Computed values

Task: estimate the LDA+SOC result for the AlAuHf(11-20) surface (space group P-6m2) (4.4 Å film).
Answer: N(E) within ~0.2 eV of EF 0.968 states/eV per atom

Task: estimate the HSE06 result for a (001) film of Sc2Zr2N3 (about 11 Å thick (on the ordered crystal's own axes), with Hf for the outermost Zr).
Answer: N(E) within ~0.2 eV of EF 0.380 states/eV per atom

Task: estimate the HSE12s result for the (001) surface of Ag2CuIn4 (space group C2/m) (16.2 Å film).
Answer: N(E) within ~0.2 eV of EF 0.386 states/eV per atom

Q: What does r2SCAN+D3(BJ)-ATM give for VGe2 (space group P6222)?
A: The N(E) within ~0.2 eV of EF is 0.591 states/eV per atom.

Task: estimate the BEEF-vdW result for Zn2Pd6B (space group Fm-3m).
Answer: N(E) within ~0.2 eV of EF 0.402 states/eV per atom

Q: What does PBEsol give for the GaPt8(100) surface (space group I4/mmm) (8.3 Å film)?
A: The N(E) within ~0.2 eV of EF is 1.249 states/eV per atom.

Q: What does OFR2 give for RuLi2Br6 (space group P-31m)?
A: The N(E) within ~0.2 eV of EF is 0.599 states/eV per atom, the spin polarization near the Fermi level is -99.78 % and the largest atomic spin magnetic moment is 1.350 μ_B.

Q: What does r2SCAN give for the Co3Nb(0001) surface (space group R-3m) (20.5 Å film)?
A: The N(E) within ~0.2 eV of EF is 0.511 states/eV per atom, the spin polarization near the Fermi level is -61.31 % and the largest atomic spin magnetic moment is 1.459 μ_B.

Q: What does HISS give for a (110)-cut slab of GaPdBa (about 10 Å thick (on the ordered crystal's own axes), with La for the outermost Ba)?
A: The N(E) within ~0.2 eV of EF is 0.524 states/eV per atom.

Q: What does r2SCAN give for the Ni2MgCa2(100) surface (space group Immm) (12.4 Å film)?
A: The N(E) within ~0.2 eV of EF is 0.484 states/eV per atom.

Task: estimate the PBEsol result for Ir2Ca3Ge4 (space group C2/m).
Answer: N(E) within ~0.2 eV of EF 0.421 states/eV per atom, VRH shear modulus G 43.80 GPa, Hill Young's modulus EH 110.7 GPa, Poisson's ratio (Voigt–Reuss–Hill average) 0.264, polycrystalline longitudinal sound velocity 4.333 km s⁻¹ and polycrystalline transverse sound velocity 2.454 km s⁻¹

Task: estimate the LDA result for the AlRh2Ta(100) surface (space group I4/mmm) (4.0 Å film).
Answer: N(E) within ~0.2 eV of EF 1.185 states/eV per atom

Task: estimate the r2SCAN result for the Pd5MnMg4(110) surface (space group P4/mmm) (8.5 Å film) (remark: not the ground state; doubtful).
Answer: N(E) within ~0.2 eV of EF 0.371 states/eV per atom

Task: estimate the r2SCAN result for the (10-10) surface of NbCo2 (space group P63/mmc) (12.2 Å film).
Answer: N(E) within ~0.2 eV of EF 0.951 states/eV per atom, spin polarization near the Fermi level -26.44 % and largest atomic spin magnetic moment 1.950 μ_B

Task: estimate the HSE06 result for the RuCeSi3(100) surface (space group I4mm) (10.4 Å film).
Answer: N(E) within ~0.2 eV of EF 0.401 states/eV per atom

Task: estimate the mBEEF result for the AlY2(001) surface (space group Pnma) (9.4 Å film).
Answer: N(E) within ~0.2 eV of EF 0.932 states/eV per atom

Task: estimate the r2SCAN result for the MnMoNbTa(110) surface (space group P4mm) (11.0 Å film) (remark: doubtful: the cells may be in different spin or electronic states, so their differences needn't come from the stated change).
Answer: N(E) within ~0.2 eV of EF 0.841 states/eV per atom

Q: What does LDA give for the Cu2PdSc4Mg(11-20) surface (space group R-3m) (4.7 Å film)?
A: The N(E) within ~0.2 eV of EF is 1.141 states/eV per atom.

Q: What does HSE06 give for the Ni3Rh(001) surface (space group Pmmn) (8.8 Å film) (remark: doubtful: the run may have ended in a false, metastable or unconverged electronic or spin state)?
A: The N(E) within ~0.2 eV of EF is 0.274 states/eV per atom, the spin polarization near the Fermi level is -25.79 % and the largest atomic spin magnetic moment is 1.199 μ_B.

Q: What does optPBE-vdW give for the AlIr4(101) surface (space group I4/m) (9.7 Å film)?
A: The N(E) within ~0.2 eV of EF is 0.984 states/eV per atom.

Task: estimate the HSE06 result for CoMgK2H6 (space group P-3m1).
Answer: N(E) within ~0.2 eV of EF 0.239 states/eV per atom

Task: estimate the r2SCAN result for the PdCo4Fe5(110) surface (space group P4/m) (9.0 Å film).
Answer: N(E) within ~0.2 eV of EF 0.517 states/eV per atom, spin polarization near the Fermi level -47.25 % and largest atomic spin magnetic moment 3.318 μ_B

Q: What does r2SCAN+rVV10 give for Ga4CoRu2Sc (space group R-3m)?
A: The N(E) within ~0.2 eV of EF is 0.318 states/eV per atom.

Q: What does HSE06 give for the (11-20) surface of Si4C (space group R-3m) (7.0 Å film) (remark: doubtful)?
A: The N(E) within ~0.2 eV of EF is 0.232 states/eV per atom.